DFT results

crystal, system, theory, remark, result
amorphous SiO2 with 4.1 F per nm², "etch step (*O)SiF3 + HF(g) + NH3(g) → *OH + NH3(g) + SiF4(g) (HF breaking the last Si-O back bond, with NH3 as the proton's relay; once the site has reacted with 1 HF), at the Si that starts bonded to F at 1.56, F at 1.57, F at 1.57 and O at 1.61 Å, whose 1.61 Å bond breaks, 1.45 nm² cell", RPBE//r2SCAN+rVV10, "not checked against measurements; a lower adsorbed state, with the proton already passed, may exist; one patch of a glass that a learned potential made; one site of one small amorphous model; the surface is metastable, as it has a lower form", co-adsorption energy of both molecules before reaction (negative if bound) -0.44 eV
Si(110) surface with each topmost Si atom bonded to one H atom, "etch step (*Si)(*SiH)2SiF + HF(g) + H2O(g) → (*SiH)2SiF2 + *SiH + H2O(g) (HF breaking the Si-Si back bond, with H2O as the proton's relay), 1.25 nm² slab model", RPBE//r2SCAN+rVV10, not checked against measurements, "co-adsorption energy of both molecules before reaction (negative if bound) -0.38 eV; reaction energy (from the separated reactants to the separated products) -0.65 eV; reaction energy (from the separated reactants to the adsorbed products, before desorption) -0.66 eV; desorption energy of the gaseous product 0.01 eV"